[transition-state theory on RPBE//r2SCAN+rVV10] otherwise hydrogen-terminated Ge(001) 2x1 surface, reaction Si2Cl6(g) → Si2Cl5* + Cl* (dissociative adsorption) at the two atoms of one dimer (bare Ge and bare Ge), surface cell area 2.56 nm² (remark: r2SCAN+rVV10 missed its lab check on barriers; a barrierless path may exist): log10 of the reaction rate per free site in s⁻¹ from the gas at 1 Torr and 300 °C = -8.5, log10 of the reaction rate per free site in s⁻¹ from the gas at 1 Torr and 400 °C = -7.2, log10 of the reaction rate per free site in s⁻¹ from the gas at 1 Torr and 500 °C = -6.2
[RPBE//r2SCAN+rVV10] otherwise H-terminated Si(110), reaction Ge2H6(g) → Ge2H5* + H* (dissociative adsorption) at two top atoms that face each other across a trough (bare Si and bare Si), surface cell area 1.25 nm² (remark: r2SCAN+rVV10 missed its lab check on barriers; a barrierless path may exist): surface reaction barrier from the adsorbed reactant, E_act = 0.02 eV, ETS − E(separated reactants) = 0.26 eV, reverse activation barrier Ea(rev) = 2.21 eV, energetic span δE, max(Ej − Ei) with state j after state i = 0.26 eV
[r²SCAN] amorphous In-Ga oxide (In:Ga = 2:1), In atom (bonded to 6 O; 3.79 Å from the defect) at an O vacancy holding two H (charge 0; as two H on metals; the missing O was bonded to 1 In and 2 Ga; nearest metals Ga at 1.9 Å, Ga at 2.0 Å, In at 2.5 Å, In at 3.1 Å and In at 3.3 Å) (remark: such values missed their lab check, which had only other elements; a learned potential made the glass): nuclear quadrupole interaction constant C_Q(¹¹⁵In) = -231 MHz, asymmetry parameter η of the electric field gradient tensor = 0.77
[RPBE//rev-vdW-DF2] Al(CH2CHCH2)Cl adsorbed on the Al-terminated Ni2Al3(10-11) surface (remark: the same calculation in rev-vdW-DF2 missed its lab check): ΔEf [Al(s), CH4(g), HCl(g), H2(g) reference] = 1.32 eV
[r2SCAN molecular dynamics] cubic InP (F-43m, No. 216), struck P lattice atom, 10.9 eV PKA bonded to 4 In, 144-atom supercell, 0 K, recoil along [0.75 0.4 1], 54° from the direction to a bonded neighbor, impact parameter 1.4 Å relative to the P atom 3.9 Å ahead, single trajectory (remark: may be off, as a trajectory didn't conserve energy well): recoil atom displacement after 39.92 fs = 2.63 Å, recoil atom displacement after 59.66 fs = 3.39 Å, recoil atom displacement after 86.82 fs = 4.12 Å, recoil atom displacement after 133.29 fs = 4.77 Å, recoil atom displacement after 195.83 fs = 5.32 Å, recoil atom displacement after 289.74 fs = 5.00 Å
[r²SCAN] Hg-doped GaAs (F-43m, 6.25% of Ga sites substituted, 1.4×10²¹ cm⁻³), non-SOC calculation, ordered array of neutral impurities, host at its undoped r2SCAN lattice constants (remark: the same calculation in HSE06 missed its lab check; the mass is rough, as the band is strongly mixed): m*h,opt = 0.451 m_e, unscreened Drude plasma energy = 2.05 eV
[r²SCAN] Mg at the Mo(110)/TiN(001) coincidence interface, substitutional at the Mo site under greatest compression, 0.84 nm² per solute, 12:10 supercell matching, rotation 26.2°, in-plane strain in TiN of -1.9% and -4.1% (remark: not checked against measurements; an idealized interface, with no sites tried inside the TiN): dopant or impurity segregation energy, bulk Mo substitutional site as zero (negative if trapped) = 0.25 eV
[r2SCAN+rVV10] monoclinic (P21/c) HfO2 with Ba on 6.25% of the cation sites and W on 6.25% of the cation sites, stress-free, one quasi-random Hf28Ba2W2O64 cell: density = 9.692 g/cm^3, effective frequency of the polar phonons = 298 cm-1
[HSE06] HfSiO4 (I41/amd), Ta on Si's site, with the pure elements as reservoirs (remark: an unsure finite-size correction; a hybrid suits this metal reservoir poorly; not checked against measurements): E_f(q = -5, EF = E_VBM) = 36.13 eV
[HSE06 on r2SCAN geometries] amorphous Ga-Zn oxide (Ga:Zn = 1:5), O atom (bonded to 4 Zn; 3.14 Å from the defect) at interstitial H (charge +1; as a hydroxyl; nearest metals Zn at 2.3 Å, Zn at 2.4 Å, Zn at 2.4 Å, Ga at 2.6 Å and Zn at 3.1 Å) (remark: such values missed their lab check; a learned potential made the glass; includes a lasting rearrangement of the glass): ¹⁷O quadrupole coupling C_Q (eQV_zz/h) = 1.05 MHz
[r²SCAN] ordered Hf0.5Zr0.5O2 (Cmmm, No. 65), point defect As_O, Wyckoff site 4g with 1 Hf and 2 Zr neighbors at an average distance of 2.10 Å: net atomic charge of As from Bader analysis, defect charge state +7 = 2.70 e
[harmonic transition-state theory on rev-vdW-DF2] reaction Ru(C6H6)* → Ru(cyclo[CCHCHCHCHCH])* + H* on Ru(10-15) (remark: this method missed its lab check on barriers; an adsorbate's ring lies on the surface, and has nearly left its metal; the barrier may be too low, as DFT didn't follow the whole path): log10 of the backward rate constant in site⁻¹ s⁻¹ at 300 °C and unit coverages = 5.7
[r²SCAN] zircon-type ZrSiO4, nearest-neighbor H_i–F_O pair, charge 0, C1 symmetry, local vibrational mode: the 4th highest of 4, a bend or wag of H across its bond to Si, in a phonon gap (remark: its lab check passed, but had no case like this): harmonic vibrational wavenumber = 803 cm-1
[transition-state theory on RPBE//r2SCAN+rVV10] otherwise hydrogen-terminated diamond(111), reaction H(g) + CH3* → CH4(g) (abstraction by a radical) at a surface C atom, co-adsorbed H on an adjacent C, slab supercell with 0.88 nm² surface area per side (remark: r2SCAN+rVV10 missed its lab check on barriers): log10 of the reaction rate per free site in s⁻¹ from the gas at 1 Torr and 700 °C = 0.2, log10 of the reaction rate per free site in s⁻¹ from the gas at 1 Torr and 900 °C = 1.1, log10 of the reaction rate per free site in s⁻¹ from the gas at 1 Torr and 1100 °C = 1.7
[PBEsol + Landauer transport] Zn substituted for Si at the (131) twin boundary in TiSi2 (C54 structure), solute coverage 2.74 nm⁻², axes a < b < c (remark: the same calculation in r2SCAN missed its lab check on pure metals' clean boundaries; may not be converged): additional specific resistance due to the solute = -0.16 fΩ m², resistance–area product (RA) = 1.76 fΩ m², mean electron reflection probability = 52.3 %, Landauer–Büttiker conductance per unit area = 0.2970 ×10¹⁵ S/m²
[r²SCAN] V_Si-H complex near the interface of SiO2 on polar 4H-SiC faces, 4H-SiC(0001) Si-face/SiO2, interface no. 1, 0.7 Å on the semiconductor side (remark: one site in one model; the defect moves or rebonds away from this site; includes a wider rearrangement of the stack; not checked against measurements): detachment energy of hydrogen as a free atom, with the charge state staying at 0 = 3.44 eV
[rev-vdW-DF2] pristine Ta(110), ordered monolayer of the amine C4H11N (R-NH2 → RNH2*, R = butyl), grafting density 4.35 molecules/nm², 1 per simulation cell (remark: this kind of calculation missed its lab check): z_max(molecules) − z_max(uncoated surface), excluding H atoms = 6.7 Å
[r2SCAN on HSE06 geometries] monoclinic HfO2 (P21/c), W on Hf's site next to a vacancy of Hf, charge -3, spin 1/2, about C1 symmetry, nucleus: O with 1 W at 1.96 Å and 2 Hf at 2.09 to 2.15 Å, 1.96 Å from the atom with the most spin (remark: in a test radical the isotropic part was over 25% off the all-electron value): ¹⁷O isotropic hyperfine coupling constant = -4.54 MHz, A_dip(¹⁷O) (A∥ = A_iso + 2A_dip) = -5.42 MHz
[HSE06 at r2SCAN's lattice] zinc-blende ZnS (F-43m, No. 216), point defect H_i, charge -1, C2v symmetry, local vibrational mode: the 3rd highest of 3, a bend or wag of H across its bonds to Zn and Zn: harmonic frequency calculated in the 64-atom host supercell with one k-point = 843 cm-1
[r²SCAN] cubic AlRh (Pm-3m, No. 221), (110)[1-11] shear loading, all other σij = 0: elastic strain energy per atom at a shear strain of 1.4% = 1.0 meV/atom, elastic strain energy per atom at a shear strain of 3.5% = 5.6 meV/atom, elastic strain energy per atom at a shear strain of 7% = 19.2 meV/atom, elastic strain energy per atom at a shear strain of 10.5% = 38.0 meV/atom, elastic strain energy per atom at a shear strain of 14% = 63.0 meV/atom, elastic strain energy per atom at a shear strain of 17.5% = 93.2 meV/atom
[harmonic transition-state theory on r2SCAN+rVV10//rev-vdW-DF2] reaction Ni(iPr-dad)2* → Ni(iPr-dad)* + iPr-dad* on Al/Ni-terminated NiAl(110) precovered with 21.9 Ni per nm², 1.64 nm² cell, iPr-dad: 1,4-diisopropyl-1,4-diazabutadiene (remark: the same calculation in rev-vdW-DF2 missed its lab check on clean surfaces' barriers; the barrier may be far too high, as the path may not begin at the reactant's lowest pose; may include the slab's own magnetism; the program warned about an electronic state; DFT didn't follow the whole path; may be too fast, as any rise to the separated fragments isn't counted): log10 γ at 300 °C, γ = reaction probability per gas-surface collision = 0.0
[r²SCAN] Ru(0001)/Ti(0001) coincidence interface with a solute S atom, areal solute density 1/1.01 nm⁻², commensurate 16:13 surface cells, θ = 13.9°, ε(Ti) = 2.2%, 2.2% (remark: not checked against measurements; an idealized interface, with no sites tried inside the Ti; the conductor would break within itself first): surface segregation energy of the solute at the Ti fracture surface relative to a substitutional site in bulk Ru (negative = favorable) = -5.68 eV
[RPBE//rev-vdW-DF2] CH2CC on Hf/N-terminated HfN(100) (remark: the same calculation in rev-vdW-DF2 missed its lab check): formation energy w.r.t. CH4(g) + H2(g) = 4.52 eV
[r²SCAN] Co substitution for Rh at the coincidence-lattice interface between RhAl(110) and O-terminated α-quartz SiO2(0001), substitution at the most open Rh site, coverage one solute per 1.25 nm², 10 and 6 surface cells matched, relative rotation 0°, SiO2 strained 0.9% and -1.1% (remark: not checked against measurements; an idealized interface, with no sites tried inside the SiO2; the partner has distorted): bulk-to-segregation-site energy difference for the solute, substitutional in bulk RhAl as reference (negative = exothermic segregation) = -1.75 eV
[PBEsol on r2SCAN geometries] an extra Rh atom in amorphous La2Si2O7, charge 0, mean over cells (remark: not checked against measurements; a learned potential made the glass): migration barrier over 10 Å from the lowest-energy site = 1.70 eV
[r²SCAN] cubic ScAl3 (Pm-3m, No. 221), Cu₃Au-type, simple shear on the (001) plane in the [100] direction, other stress components relaxed: elastic strain energy per atom at a shear strain of 21% = 143.1 meV/atom
[r2SCAN-D4/SMD//B3LYP-D4] wet chemical oxidation of the Si-Ge bond in SiGe (cluster model SiF3-Ge(SiH3)3) by HO2⁻ in water, 3 additional explicit water molecules, 1 M etchant, stepwise oxidation (remark: this method missed its lab check; the change with temperature is unreliable; ωB97M-V's barriers for Ge and SiGe are far above those from measured etch rates): log10 k (Eyring, per bond, k in s⁻¹, 80 °C, 1 M etchant) = 8.8
[binary-encounter-Bethe (BEB) theory on G0W0 levels//ωB97X-D3(BJ)] gaseous MoBr2, name: molybdenum dibromide (remark: not checked against measurements): σ_ion (total, electron impact, 10 eV) = 0.222 Å², σ_ion (total, electron impact, 12 eV) = 1.28 Å², σ_ion (total, electron impact, 15 eV) = 4.07 Å², σ_ion (total, electron impact, 20 eV) = 7.73 Å², σ_ion (total, electron impact, 30 eV) = 11.8 Å², σ_ion (total, electron impact, 50 eV) = 14.4 Å²
[PBEsol ΔSCF on r2SCAN+rVV10 geometries] W(110), with half a layer of O in threefold hollows (2×1), surface W atom (bonded to 2 O and 10 W, and to O and Ru of the adsorbate; 1.0 Å below the adsorbate-free surface's top heavy atom; W-O 2.07 to 2.08 Å, W-W 2.66 to 3.57 Å, W-adsorbate O 2.15 Å, W-adsorbate Ru 2.54 Å) beside reacted RuO4 (split into O2Ru (on W) and 2 × O (on W)), coverage 0.88 per nm² (remark: its lab check passed, but had no case like this; other products may be lower): W 4f7/2 core-level binding energy relative to EF (calibrated against one experimental peak) = 31.74 eV, W 4f7/2 relative binding energy (substrate line set to zero) = 0.35 eV
[DD-r2SCAN] hexagonal La2O3 (P-3m1, No. 164), point defect C_La, total magnetic moment 1 μB for q = +2 and 0 μB for q = +1 (remark: the same atoms are lower as another defect; from an extrapolated curve; such values missed their lab check): E(q = +2, Req of q = +1) − E(q = +2, Req of q = +2) = 1.18 eV, HR factor, q = +2, starting at the q = +1 geometry = 44
[r²SCAN] molybdenite (MoS2) (P6_3/mmc, No. 194), nearest-neighbor Ti_Mo–Cl_S pair, 2H stacking, cell parameters taken from experiment, defect charge -1 (remark: such values missed their lab check, which had only other elements): average change in molybdenum 3d binding energy from its perfect-crystal value for 2 atoms 4.1 Å from the defect center (initial-state approximation) = -0.58 eV, initial-state shift in S 2p core-electron binding energy (ΔCEBE) from its perfect-crystal value, for a single atom 4.1 Å from the defect center = -0.30 eV
[ωB97M-V//ωB97X-D3(BJ)] the gas-phase dissociative electron attachment e⁻ + W(CO)5(NCMe) → W(CO)4(NCMe)⁻ + CO, NCMe: acetonitrile (remark: not checked against measurements): thermochemical threshold at 0 K = 0.26 eV